When Ru2AlAs (P4/mmm) is calculated with r2SCAN, the imaginary part of the interband dielectric function at 3 eV is 15 and the imaginary part of the interband dielectric function at 5 eV is 9.3.
When Sc3RhC4 (C2/m) is calculated with r2SCAN, the imaginary part of the interband dielectric function at 0.5 eV is 9.2, the imaginary part of the interband dielectric function at 0.75 eV is 20, the imaginary part of the interband dielectric function at 1 eV is 24, the imaginary part of the interband dielectric function at 1.25 eV is 22, the imaginary part of the interband dielectric function at 1.5 eV is 17 and the imaginary part of the interband dielectric function at 2 eV is 18.